Calculated properties

With HSE, we obtain for a neutral W antisite on the Ta site (WTa) in TaW₆Al in No. 123 (32-atom cell, from the pure elements) (remark: doubtful: it includes the strain energy of another functional's geometry) an energy of formation of 0.19 eV.

With r²SCAN, we obtain for a neutral Ba vacancy (next to 4 Br and 2 Ge) in Ba4GeBr4 in C2/m (27-atom cell, from the pure elements) an energy of formation of 2.96 eV.

Calculations on a neutral Si-site vacancy (VSi) (9-fold site) in HfRh₆Si₄ in No. 187 (33-atom cell, from the pure elements) with optB86b-vdW (remark: doubtful: it includes the strain energy of another functional's geometry) yield an energy of formation of 3.72 eV.

Calculations on a neutral P self-interstitial (Pᵢ) in Y₈ZnP₃Te₄ in No. 166 (32-atom cell, from the pure elements) with r2SCAN-L (remark: doubtful: it includes the strain energy of another functional's geometry) yield an energy of formation of -0.90 eV.

With GGA-PBEsol, we obtain for a neutral As-site vacancy (VAs) (8-fold site) in Sr₂CdAs₂ in No. 36 (30-atom cell, from the pure elements) an energy of formation of 2.93 eV.

Calculations on a neutral Cs vacancy in CsCrTe2 in R3m (28-atom cell, from the pure elements) with revTPSS (remark: doubtful: it includes the strain energy of another functional's geometry) yield an energy of formation of 1.46 eV.

With GGA-PBEsol, we obtain for a neutral Pd-on-La antisite in La2RuPd in Fm-3m (32-atom cell, from the pure elements) an energy of formation of 1.65 eV.

With r2SCAN+D3(BJ), we obtain for a neutral In-site vacancy (VIn) in Li₂In₂STe₃ in No. 5 (32-atom cell, from the pure elements) (remark: doubtful: it includes the strain energy of another functional's geometry) an energy of formation of 3.74 eV.

With mBEEF, we obtain for a neutral Se-site vacancy (VSe) (next to 1 Y) in CaYSe₂F in No. 129 (30-atom cell, from the pure elements) (remark: doubtful: it includes the strain energy of another functional's geometry) an energy of formation of 2.88 eV.

With PET-OMAD-S (machine-learned potential), we obtain for a neutral Hf-site vacancy (VHf) in HfZrTiTe₆ in No. 156 (36-atom cell, from the pure elements) (remark: doubtful: it includes the strain energy of another functional's geometry) an energy of formation of 4.56 eV.

Calculations on a neutral Ge vacancy (next to 1 C) in Ge4Si3C3 in Cm (30-atom cell, from the pure elements) with r²SCAN (remark: doubtful: the cell's symmetry or starting geometry may have kept it from a lower structure) yield an energy of formation of 0.51 eV.

Calculations on a neutral Ga antisite on the Rh site (GaRh) (site 3 of 3) in Y₆Rh₅Ga in No. 12 (24-atom cell, from the pure elements) with r2SCAN+D3(BJ) (remark: doubtful: it includes the strain energy of another functional's geometry) yield an energy of formation of 0.38 eV.

Calculations on a neutral Pb self-interstitial (Pbᵢ) in MgPb₂S₂Se in No. 139 (30-atom cell, from the pure elements) with BEEF-vdW (remark: doubtful: it includes the strain energy of another functional's geometry) yield an energy of formation of 2.94 eV.

With r2SCAN+D4, we obtain for a neutral Bi antisite on the La site (BiLa) in Rb₂LaBiS₄ in No. 10 (32-atom cell, from the pure elements) an energy of formation of 5.09 eV.

Calculations on a neutral Mg vacancy (site 1 of 2) in MgZnSiO4 in C2/m (28-atom cell, from the pure elements) with HSE (remark: doubtful: it includes the strain energy of another functional's geometry) yield an energy of formation of 9.75 eV.

Calculations on a neutral Sn-on-Te antisite (site 1 of 3) in Pb5SnSe3Te3 in Cm (36-atom cell, from the pure elements) with HSE (remark: doubtful: it includes the strain energy of another functional's geometry) yield an energy of formation of 2.31 eV.

Calculations on a neutral As-site vacancy (VAs) in IrAsTe in No. 31 (24-atom cell, from the pure elements) with rSCAN (remark: doubtful: it includes the strain energy of another functional's geometry) yield an energy of formation of 3.49 eV.

Calculations on a neutral Ga-site vacancy (VGa) (site 1 of 5) in In₂Ga₅P₆As in No. 1 (42-atom cell, from the pure elements) with PBEsol+D3(BJ) (remark: doubtful: it includes the strain energy of another functional's geometry) yield an energy of formation of 4.26 eV.

Calculations on a neutral F-site vacancy (v_F) (2-fold site) in VInSbF₆ in No. 143 (27-atom cell, from the pure elements) with r2SCAN+rVV10 yield an energy of formation of 4.33 eV.

Calculations on a neutral Pd antisite on the Rh site (PdRh) (site 2 of 2) in Rh₄PdAl₅ in No. 123 (40-atom cell, from the pure elements) with r2SCAN+SOC (remark: doubtful: it includes the strain energy of another functional's geometry) yield an energy of formation of 0.72 eV.

With GGA-PBEsol, we obtain for a neutral La vacancy (site 1 of 7) in La7RuPt4 in Cm (36-atom cell, from the pure elements) an energy of formation of 2.31 eV.

With r2SCAN+rVV10, we obtain for a neutral Cu-site vacancy (VCu) (5-fold site) in K₂Y₄Cu₄Se₉ in No. 12 (38-atom cell, from the pure elements) (remark: doubtful: it includes the strain energy of another functional's geometry) an energy of formation of 0.42 eV.

Calculations on neutral B at an interstitial site (Bᵢ) in Ta₅Al₃ in No. 69 (32-atom cell, Al-rich) with GGA-PBEsol yield an energy of formation of 0.20 eV.

With r²SCAN, we obtain for a neutral Ge vacancy (3-fold site) in a sheet of Ge2O3 (30-atom cell, Ge-rich) an energy of formation of 3.55 eV.